{"formula": "La3Si2O8Cl", "sg": "C2/c, No. 15", "xc": "r²SCAN", "incompressibility [GPa]": 108}
{"formula": "In9Ni4Y11", "sg": "Cmmm, No. 65", "xc": "r²SCAN", "incompressibility [GPa]": 70}
{"formula": "YRhPdSn", "sg": "F-43m", "xc": "r²SCAN", "incompressibility [GPa]": 132}
{"formula": "Ba2Zn3InAl4", "sg": "P-4m2", "xc": "r²SCAN", "incompressibility [GPa]": 52}
{"formula": "Ti2CoO5", "sg": "Cmcm, No. 63", "xc": "r2SCAN+U", "incompressibility [GPa]": 188}
{"formula": "Pd2LuSi2", "sg": "I4/mmm, No. 139", "xc": "r²SCAN", "incompressibility [GPa]": 146}
{"formula": "KNO3 phase IV", "xc": "r²SCAN", "incompressibility [GPa]": 22}
{"formula": "MgSr8", "sg": "I4/mmm, No. 139", "xc": "r²SCAN", "incompressibility [GPa]": 13}
{"formula": "Bi3Ca4Ba2F2", "sg": "I4/mmm, No. 139", "xc": "r2SCAN+rVV10", "incompressibility [GPa]": 40}
{"formula": "Sr6TeSe2S3", "sg": "C2/m, No. 12", "xc": "r2SCAN+rVV10", "incompressibility [GPa]": 48}
{"formula": "NaBa4CuO10C2", "sg": "I-42m, No. 121", "xc": "r²SCAN", "incompressibility [GPa]": 76}
{"formula": "TiTaVO6", "sg": "P42nm", "xc": "r2SCAN+U", "incompressibility [GPa]": 233}